Compound & System & Theory & Work function [eV] \\
\hline
beta-H₂CoO₂ & sheet, 1 ML & r2SCAN+rVV10 & 1.81 \\